{"compound": "TaOBrCl2", "space_group": "C2/m", "method": "r2SCAN+rVV10 shifted to the HSE06 gap", "onset of direct absorption at 1 per μm [eV]": 3.79, "theoretical onset above band gap [eV]": 0.00, "onset of direct absorption at 10 per μm [eV]": 3.97, "direct absorption at 589 nm [per μm]": 0.00, "efficiency of an ideal solar cell 0.5 μm thick by direct absorption [%]": 0.3}
{"compound": "KNaFeBr4", "space_group": "P21", "method": "r2SCAN+U+rVV10 shifted to the HSE06 gap", "onset of direct absorption at 1 per μm [eV]": 3.80, "theoretical onset above band gap [eV]": 0.18, "onset of direct absorption at 10 per μm [eV]": 4.87, "direct absorption at 589 nm [per μm]": 0.00, "efficiency of an ideal solar cell 0.5 μm thick by direct absorption [%]": 0.4}
{"compound": "C13H17ClN2O3S", "space_group": "P-1", "method": "r2SCAN+rVV10 shifted to the HSE06 gap", "onset of direct absorption at 1 per μm [eV]": 3.16, "theoretical onset above band gap [eV]": 0.05, "onset of direct absorption at 10 per μm [eV]": 3.30, "direct absorption at 589 nm [per μm]": 0.00, "efficiency of an ideal solar cell 0.5 μm thick by direct absorption [%]": 2.4}
{"compound": "RbInP2O7", "space_group": "P21/c", "method": "r2SCAN shifted to the HSE06 gap", "onset of direct absorption at 1 per μm [eV]": 6.92, "theoretical onset above band gap [eV]": 0.91, "onset of direct absorption at 10 per μm [eV]": 7.67, "direct absorption at 589 nm [per μm]": 0.00, "efficiency of an ideal solar cell 0.5 μm thick by direct absorption [%]": 0.0}
{"compound": "CaPbCdCl6", "space_group": "P-31c", "method": "r2SCAN+rVV10 shifted to the HSE06 gap", "onset of direct absorption at 1 per μm [eV]": 4.86, "theoretical onset above band gap [eV]": 0.15, "onset of direct absorption at 10 per μm [eV]": 4.95, "direct absorption at 589 nm [per μm]": 0.00, "efficiency of an ideal solar cell 0.5 μm thick by direct absorption [%]": 0.0}
{"compound": "C6H16Cl2GeN8", "space_group": "C2/c", "method": "r2SCAN+rVV10 shifted to the HSE06 gap", "onset of direct absorption at 1 per μm [eV]": 4.44, "theoretical onset above band gap [eV]": 0.07, "onset of direct absorption at 10 per μm [eV]": 4.91, "direct absorption at 589 nm [per μm]": 0.00, "efficiency of an ideal solar cell 0.5 μm thick by direct absorption [%]": 0.0}
{"compound": "Rb2KTlCl6", "space_group": "P2_1/c", "method": "r2SCAN+rVV10 shifted to the HSE06 gap", "onset of direct absorption at 1 per μm [eV]": 4.04, "theoretical onset above band gap [eV]": 0.15, "onset of direct absorption at 10 per μm [eV]": 4.18, "direct absorption at 589 nm [per μm]": 0.00, "efficiency of an ideal solar cell 0.5 μm thick by direct absorption [%]": 0.0}
{"compound": "C4H18Ca2Cl4O8", "space_group": "P21/c", "method": "r2SCAN+rVV10 shifted to the HSE06 gap", "onset of direct absorption at 1 per μm [eV]": 7.29, "theoretical onset above band gap [eV]": 0.50, "onset of direct absorption at 10 per μm [eV]": 7.79, "direct absorption at 589 nm [per μm]": 0.00, "efficiency of an ideal solar cell 0.5 μm thick by direct absorption [%]": 0.0}
{"compound": "EuH2SiO4", "space_group": "I-42d", "method": "r2SCAN shifted to the HSE06 gap", "onset of direct absorption at 1 per μm [eV]": 3.68, "theoretical onset above band gap [eV]": 0.66, "onset of direct absorption at 10 per μm [eV]": 4.14, "direct absorption at 589 nm [per μm]": 0.00, "efficiency of an ideal solar cell 0.5 μm thick by direct absorption [%]": 0.9}
{"compound": "La2CuTi3O10", "space_group": "I-4m2", "method": "r2SCAN shifted to the HSE06 gap", "onset of direct absorption at 1 per μm [eV]": 3.61, "theoretical onset above band gap [eV]": 0.07, "onset of direct absorption at 10 per μm [eV]": 3.65, "direct absorption at 589 nm [per μm]": 0.00, "efficiency of an ideal solar cell 0.5 μm thick by direct absorption [%]": 0.8}
{"compound": "Na3La2CeS6", "space_group": "C2/m", "method": "r2SCAN+rVV10 shifted to the HSE06 gap", "onset of direct absorption at 1 per μm [eV]": 3.05, "theoretical onset above band gap [eV]": 0.14, "onset of direct absorption at 10 per μm [eV]": 5.34, "direct absorption at 589 nm [per μm]": 0.00, "efficiency of an ideal solar cell 0.5 μm thick by direct absorption [%]": 3.2}
{"compound": "SrHg4F10", "space_group": "I4/m", "method": "r2SCAN shifted to the HSE06 gap", "onset of direct absorption at 1 per μm [eV]": 4.17, "theoretical onset above band gap [eV]": 0.68, "onset of direct absorption at 10 per μm [eV]": 4.95, "direct absorption at 589 nm [per μm]": 0.00, "efficiency of an ideal solar cell 0.5 μm thick by direct absorption [%]": 0.2}
{"compound": "TlPb2InF8", "space_group": "P2/m", "method": "r2SCAN shifted to the HSE06 gap", "onset of direct absorption at 1 per μm [eV]": 4.68, "theoretical onset above band gap [eV]": 0.34, "onset of direct absorption at 10 per μm [eV]": 5.37, "direct absorption at 589 nm [per μm]": 0.00, "efficiency of an ideal solar cell 0.5 μm thick by direct absorption [%]": 0.0}
{"compound": "CsGdO2", "space_group": "P63/mmc", "method": "r2SCAN shifted to the HSE06 gap", "onset of direct absorption at 1 per μm [eV]": 4.41, "theoretical onset above band gap [eV]": 0.21, "onset of direct absorption at 10 per μm [eV]": 5.42, "direct absorption at 589 nm [per μm]": 0.00, "efficiency of an ideal solar cell 0.5 μm thick by direct absorption [%]": 0.0}
{"compound": "K2PdF6", "space_group": "P-3m1", "method": "r2SCAN shifted to the HSE06 gap", "onset of direct absorption at 1 per μm [eV]": 4.62, "theoretical onset above band gap [eV]": 0.23, "onset of direct absorption at 10 per μm [eV]": 6.01, "direct absorption at 589 nm [per μm]": 0.00, "efficiency of an ideal solar cell 0.5 μm thick by direct absorption [%]": 0.0}
{"compound": "Rb2NaGaCl6", "space_group": "P-3m1", "method": "r2SCAN+rVV10 shifted to the HSE06 gap", "onset of direct absorption at 1 per μm [eV]": 5.07, "theoretical onset above band gap [eV]": 0.33, "onset of direct absorption at 10 per μm [eV]": 5.68, "direct absorption at 589 nm [per μm]": 0.00, "efficiency of an ideal solar cell 0.5 μm thick by direct absorption [%]": 0.0}